r²SCAN+rVV10 run on Al_3 adsorbed on NH-for-N substituted TiN(111) (the next N layer fully replaced by NH), most stable isomer not lying flat on the surface (remark: an idealized termination) finished: shortest Al-Al distance in the cluster = 2.66 Å, min. distance to a surface nitrogen atom = 1.92 Å, net Bader charge of the cluster = 2.93 e, net spin magnetization of the cluster by Hirshfeld partitioning = 0.0 μB, adhesion energy of the cluster to the support, without cluster relaxation energy (positive = attractive) = 5.72 eV
r²SCAN+rVV10 run on 1T-PtSe2-monolayer-supported Al4 cluster, most stable of the structures adsorbed flat (remark: the flat form isn't level) finished: shortest Al-Al distance in the cluster = 2.63 Å, min. distance to a surface selenium atom = 2.50 Å, net Bader charge of the cluster = 4.00 e, net spin magnetization of the cluster by Hirshfeld partitioning = 0.0 μB, adhesion energy of the cluster to the support, without cluster relaxation energy (positive = attractive) = 4.38 eV
r²SCAN+rVV10 run on adsorbed Al3 cluster on fully H-capped 4H-SiC(0001) (one Si–H bond per top-layer Si), most stable of the structures adsorbed flat (remark: the flat form isn't level) finished: shortest Al-Al distance in the cluster = 2.50 Å, min. distance to a surface hydrogen atom = 3.23 Å, net Bader charge of the cluster = 0.06 e, net spin magnetization of the cluster by Hirshfeld partitioning = 0.9 μB, adhesion energy of the cluster to the support, without cluster relaxation energy (positive = attractive) = 0.24 eV
r²SCAN+rVV10 run on adsorbed Al cluster of size n = 3 on Ir(111), most stable of the structures adsorbed flat finished: shortest Al-Al distance in the cluster = 2.77 Å, min. distance to a surface iridium atom = 2.45 Å, net Bader charge of the cluster = 4.24 e, net spin magnetization of the cluster by Hirshfeld partitioning = 0.0 μB, adhesion energy of the cluster to the support, without cluster relaxation energy (positive = attractive) = 10.88 eV
DFT (PBEsol) run on a 4-atom Al cluster on bare tetragonal W2N(001), of the β-Mo2N type, lowest heaped or upright form (remark: the surface is metastable, as it has a lower form) finished: shortest Al-Al distance in the cluster = 2.56 Å, min. distance to a surface nitrogen atom = 1.99 Å, net Bader charge of the cluster = 1.95 e, net spin magnetization of the cluster by Hirshfeld partitioning = 0.0 μB, adhesion energy of the cluster to the support, without cluster relaxation energy (positive = attractive) = 10.25 eV
r²SCAN+rVV10 run on Al_3 supported on hydroxylated α-Al2O3 (0001) with 15.3 bridging OH/nm², most stable isomer not lying flat on the surface (remark: may include a change of the surface itself) finished: shortest Al-Al distance in the cluster = 2.46 Å, min. distance to a surface oxygen atom = 1.96 Å, net spin magnetization of the cluster by Hirshfeld partitioning = 0.8 μB, adhesion energy of the cluster to the support, without cluster relaxation energy (positive = attractive) = 2.40 eV
r²SCAN+rVV10 run on cluster of 6 Al atoms on the clean W termination of WC(0001), most stable of the structures adsorbed flat finished: shortest Al-Al distance in the cluster = 2.62 Å, min. distance to a surface tungsten atom = 2.65 Å, net Bader charge of the cluster = 2.47 e, net spin magnetization of the cluster by Hirshfeld partitioning = 0.0 μB, adhesion energy of the cluster to the support, without cluster relaxation energy (positive = attractive) = 16.33 eV
r²SCAN+rVV10 run on supported Al_6 cluster on bare GaN(10-10), most stable of the structures adsorbed flat (remark: the flat form isn't level) finished: shortest Al-Al distance in the cluster = 2.63 Å, min. distance to a surface nitrogen atom = 1.89 Å, net spin magnetization of the cluster by Hirshfeld partitioning = 0.0 μB, adhesion energy of the cluster to the support, without cluster relaxation energy (positive = attractive) = 13.84 eV
r²SCAN+rVV10 run on adsorbed Al cluster of size n = 6 on Ta(110), most stable of the structures adsorbed flat finished: shortest Al-Al distance in the cluster = 2.69 Å, min. distance to a surface tantalum atom = 2.68 Å, net Bader charge of the cluster = 0.14 e, net spin magnetization of the cluster by Hirshfeld partitioning = 0.0 μB, adhesion energy of the cluster to the support, without cluster relaxation energy (positive = attractive) = 15.11 eV
r²SCAN+rVV10 run on a 5-atom Al cluster on bare Si(100), with buckled dimers (p(2×2)), lowest heaped or upright form finished: shortest Al-Al distance in the cluster = 2.52 Å, min. distance to a surface silicon atom = 2.44 Å, net Bader charge of the cluster = 3.45 e, net spin magnetization of the cluster by Hirshfeld partitioning = 0.5 μB, adhesion energy of the cluster to the support, without cluster relaxation energy (positive = attractive) = 9.79 eV
r²SCAN+rVV10 run on a 3-atom Al cluster on Ru(0001), with a full layer of H in fcc hollows, lowest heaped or upright form (remark: the heaped form may be barely stable, or a saddle) finished: shortest Al-Al distance in the cluster = 2.59 Å, min. distance to a surface hydrogen atom = 1.92 Å, net Bader charge of the cluster = 2.53 e, net spin magnetization of the cluster by Hirshfeld partitioning = 0.6 μB, adhesion energy of the cluster to the support, without cluster relaxation energy (positive = attractive) = 5.16 eV
r²SCAN+rVV10 run on Al4 cluster on defective freestanding 1L-MoS2, with 1 of every 16 top-face S atoms missing, most stable isomer not lying flat on the surface finished: shortest Al-Al distance in the cluster = 2.57 Å, min. distance to a surface sulfur atom = 2.38 Å, net Bader charge of the cluster = 2.64 e, net spin magnetization of the cluster by Hirshfeld partitioning = 0.0 μB, adhesion energy of the cluster to the support, without cluster relaxation energy (positive = attractive) = 5.74 eV
r²SCAN+rVV10 run on a 3-atom Al cluster on α-cristobalite SiO2(101) with 4.9 single silanols per nm², lowest flat-lying form (remark: may include a change of the surface itself) finished: shortest Al-Al distance in the cluster = 2.48 Å, min. distance to a surface oxygen atom = 2.05 Å, net spin magnetization of the cluster by Hirshfeld partitioning = 0.7 μB, adhesion energy of the cluster to the support, without cluster relaxation energy (positive = attractive) = 0.88 eV
r²SCAN+rVV10 run on 5-atom Al cluster on clean beta-phase Si3N4(0001), most stable of the structures adsorbed flat (remark: the surface is metastable, as it has a lower form) finished: shortest Al-Al distance in the cluster = 2.64 Å, min. distance to a surface nitrogen atom = 1.82 Å, net Bader charge of the cluster = 6.45 e, net spin magnetization of the cluster by Hirshfeld partitioning = 0.6 μB, adhesion energy of the cluster to the support, without cluster relaxation energy (positive = attractive) = 15.76 eV
r²SCAN+rVV10 run on Al 5-mer on clean Ge(100) reconstructed p(2×2) with buckled dimers, most stable of the structures adsorbed flat (remark: the flat form isn't level) finished: shortest Al-Al distance in the cluster = 2.70 Å, min. distance to a surface germanium atom = 2.53 Å, net Bader charge of the cluster = 4.17 e, net spin magnetization of the cluster by Hirshfeld partitioning = 0.0 μB, adhesion energy of the cluster to the support, without cluster relaxation energy (positive = attractive) = 11.34 eV
DFT (PBEsol) run on Al_6/θ-TaN(0001)-Ta (clean surface, Ta-terminated), most stable of the structures adsorbed flat finished: shortest Al-Al distance in the cluster = 2.67 Å, min. distance to a surface tantalum atom = 2.71 Å, net Bader charge of the cluster = 0.16 e, net spin magnetization of the cluster by Hirshfeld partitioning = 0.0 μB, adhesion energy of the cluster to the support, without cluster relaxation energy (positive = attractive) = 16.75 eV